formula  symmetry  system  functional  remark  result
HfMoN2  P-6m2  +1.5% biaxial strain in the (11-20) plane  optB88-vdW  -  calculated bandgap 0.00 eV
KBiHf2O6  P4/mmm, tetragonal  -  MACE-MPA-0 (machine-learned potential)  -  B0 167 GPa
HfZr2GeO8  Cm, monoclinic  -  HSE06@PBE  -  calculated bandgap 5.10 eV
NaEuZn2  P4/mmm  -  WC  -  electronic density of states near the Fermi level (within about 0.4 eV) 1.065 states/eV per atom; highest spin magnetic moment among all atomic sites 6.750 μ_B
ordered Sc0.5In0.5N  Amm2, orthorhombic  -  PET-OMat-S (machine-learned potential)  -  B0 178 GPa
Sr2YRuO6  R-3, rhombohedral  -  DFT (PBE)  -  atomic volume 14.0 Å³ per atom
GeSb2S4  R-3m  -0.5% biaxial strain in the (0001) plane  r2SCAN+rVV10  -  perpendicular strain ε⊥ along the (0001) normal 0.418 %
ordered InP0.75As0.25  R-3m, rhombohedral  -  RPBE  -  atomic volume 23.0 Å³ per atom
ordered ZnS0.75Se0.25  P3m1, trigonal  +1% biaxial strain in the (0001) plane  HSE06@PBE  -  calculated bandgap 2.73 eV
ordered CsGeBr1.5I1.5  Pmmm, orthorhombic  -  HSE06 hybrid DFT  -  calculated bandgap 1.10 eV
Sc5InN6  C2/m, monoclinic  -  DFT (PBE)  -  electron band mass 0.42 m_e
TiSSe  P-3m1, trigonal  +2% uniaxial strain along [1-100]  GFN1-xTB (tight binding)  doubtful: it relaxed to a cell whose proportions differ from the given one's by over 8%  electronic density of states near the Fermi level (within about 0.2 eV) 0.631 states/eV per atom; strain energy per atom 2.335 meV atom⁻¹; uniaxial stress (+ tensile, − compressive) 1.683 GPa